Formula & Space group & System & Theory & avg. m$_h$* at the HSE06 level [m_e] \\
\hline
Mg4InPTe4 & Imm2 & carriers: holes & HSE06 with spin-orbit coupling where it matters, averaged at 300 K, over all directions & 0.76 \\
Al3PSe3 & Pmm2 & - & HSE06 with spin-orbit coupling where it matters, averaged at 300 K, over all directions & 0.85 \\
AgZnInTe3 & Cm & - & HSE06 with spin-orbit coupling where it matters, averaged at 300 K, over all directions & 0.32 \\
calcium silver tin chloride (CaAg$_2$Sn$_2$Cl$_8$) & Pnn2 & carriers: holes & HSE06 with spin-orbit coupling where it matters, averaged at 300 K, over all directions & 0.60 \\
cadmium beryllium selenide (CdBeSe$_2$) & I$\bar{4}$2d & - & HSE06 with spin-orbit coupling where it matters, averaged at 300 K, over all directions & 0.67 \\
Ag4SnGe3P4H12I8Br4 & P1 & carriers: holes & HSE06 with spin-orbit coupling where it matters, averaged at 300 K, over all directions & 0.51 \\
cadmium beryllium telluride (CdBeTe$_2$) & I$\bar{4}$2d & - & HSE06 with spin-orbit coupling where it matters, averaged at 300 K & 0.49 \\
MgBe4Se2S3 & Cmc21 & carriers: holes & HSE06 with spin-orbit coupling where it matters, averaged at 300 K, over all directions & 0.68 \\
In$_3$PS$_3$ & Pmn2$_1$ & - & HSE06 with spin-orbit coupling where it matters, averaged at 300 K, over all directions & 1.35 \\
BeAl$_4$P$_4$Se & Pmn2$_1$ & carriers: holes & HSE06 with spin-orbit coupling where it matters, averaged at 300 K, over all directions & 0.60 \\
MgCdS2 & Pna21 & carriers: holes & HSE06 with spin-orbit coupling where it matters, averaged at 300 K, over all directions & 1.67 \\
silver tin bromide (Ag$_2$SnBr$_4$) & I4/mmm & - & HSE06 with spin-orbit coupling where it matters, averaged at 300 K, over all directions & 0.19 \\